| formula | symmetry | system | functional | remark | result |
|---|---|---|---|---|---|
| Sr₄Sb₂N(100) slab | No. 139 | 12.6-Å-thick slab | r2SCAN | - | surface energy 0.67 J/m2 |
| PdSnSe₄ | No. 10 | 2D sheet, 2-layer-thick film | HSE06+D3(BJ) | - | electron affinity 5.03 eV |
| Na₂TlPO₄(100) slab | No. 121 | 8.4-Å-thick slab | PBEsol | - | surface energy 0.55 J/m2 |
| HfPd14Ag | P4/mmm | neutral Pd vacancy (site 2 of 5), 32-atom cell, from the pure elements | AM05 | doubtful: it includes the strain energy of another functional's geometry | formation energy 1.48 eV |
| NiAgCu₂(11-20) slab | No. 160 | 6.6-Å-thick slab | HISS | - | magnetic moment 0.25 μB/atom |
| KNa2P | Fm-3m | - | PBEsol | - | electron effective mass 0.12 m_e |
| wurtz-stannite Cu₂HgSiSe₄ | - | Ga substitutional on Si (Ga_{Si}), 1 of 4 replaced | WC | - | calculated widest gap near the Fermi level 0.217 eV; calculated gap between filled and empty levels 0.000 eV |
| In₂GaN₃ | No. 9 | neutral missing N atom (V_{N}) (site 2 of 3), 36-atom cell, μi = μi(pure element) | r²SCAN+rVV10 | - | formation energy 2.34 eV |
| CaPb₂O₂Cl₂ | - | neutral missing O atom (V_{O}) in a sheet, simulation box of 35 atoms | r²SCAN+rVV10 | - | ionization potential 4.81 eV |
| Zr₄NbN₅ | No. 166 | neutral missing N atom (V_{N}) (site 3 of 3), 30-atom cell, μi = μi(pure element) | HSE06 | doubtful: it includes the strain energy of another functional's geometry | formation energy 3.25 eV |
| ZnHfN₂(11-20) slab | No. 166 | 9.9-Å-thick slab | r2SCAN | - | surface energy 1.37 J/m2 |
| TiCo₂Se₃ | No. 11 | 2D sheet, 2-layer-thick film | rVV10 | - | cleavage energy 0.48 J/m2 |
| HfTa₃C₂ | No. 194 | neutral missing C atom (V_{C}), 48-atom cell, μi = μi(pure element) | HSE06 | doubtful: it includes the strain energy of another functional's geometry | formation energy 1.87 eV |
| SrIrZn₂(10-10) slab | No. 166 | 9.9-Å-thick slab | HSE06 | - | calculated band gap 0.00 eV |
| Ta₃NbPt₈ | No. 71 | - | r2SCAN | - | density 18.79 g/cm³; mean distance to the nearest neighbour 2.740 Å; lattice constant a 4.797 Å; lattice constant b 8.434 Å; lattice constant c 9.595 Å; mean distance from Ta to its 10 nearest neighbours 2.777 Å |
| Pt₇Sn₃(100) slab | No. 12 | 15.2-Å-thick slab | PET-OMat-S (machine-learned potential) | - | surface energy 0.78 J/m2 |
| Al₃B₅N₅P₃ | No. 8 | 2D sheet, 1L | mTASK | doubtful | ionization potential 4.51 eV |
| NiIn3 | P42/mnm | (100) surface, 6.8 Å film | vdW-DF-cx | - | work function 3.98 eV |
| Ta₃MoZn₈ | No. 156 | - | HSE06 | - | density of states within about 0.4 eV of the Fermi level 0.272 states/eV per atom |
| Ta₂PtPd₄(100) slab | No. 12 | 13.3-Å-thick slab | r2SCAN | - | work function 4.46 eV |
| Pt3Te2Se | R32 | - | mBEEF | - | formation energy -0.21 eV/atom |
| wolframite-type scandium niobate | - | Se substitutional on O (Se_{O}) (next to 1 Nb and 2 Sc), 1 of 16 replaced | optB86b-vdW | doubtful: it includes the strain energy of another functional's geometry | substitution energy 5.66 eV |
| chalcopyrite silver aluminum sulfide | No. 122 | neutral missing Ag atom (V_{Ag}), 40-atom cell, μi = μi(pure element) | SevenNet-0+D3(BJ) (machine-learned potential) | - | formation energy 0.51 eV |
| Sc2MnGe2 | P4/mbm | - | PBEsol | not the ground state; without LO-TO splitting | highest zone-center phonon 297 cm-1 |